At the PET-MAD-S 1.6 (machine-learned potential) level, Ni3Sn2 (space group Pnma) (+1% biaxial strain in the (001) plane) shows a cell volume per atom of 15.0 Å³/atom.

According to GLLB-SC, N4Si2Zr (space group Cc, #9) has a calculated band gap Eg of 3.69 eV.